Compound	Space group	Case	Functional	Remark	Formation enthalpy [eV]
Ga8N7P	#8	neutral vacancy on the N sublattice (site 2 of 5), vs. pure elements, 32 atoms/cell	PET-OMAD-S (machine-learned potential)	-	2.43
O9SnSr3Ti2	#164	neutral vacancy on the Sr sublattice (site 2 of 2), vs. pure elements, 30 atoms/cell	DFT (LDA)	doubtful: it includes the strain energy of another functional's geometry	9.45